DFT results

- RbKFe2Se4 (C2), Pb substituting for Fe (site 2 of 2), 1 in 8: TPSSh calculated maximum bandgap in the neighbourhood of the Fermi energy 1.153 eV, calculated energy gap between occupied and unoccupied states 1.153 eV, net spin magnetic moment per cell 4 μ_B, maximum local spin moment 3.500 μ_B
- Mg5NiO6 (C2/m), neutral O vacancy (site 2 of 2), 36-atom cell: DFT-HSE06 (remark: doubtful) calculated maximum bandgap in the neighbourhood of the Fermi energy 2.048 eV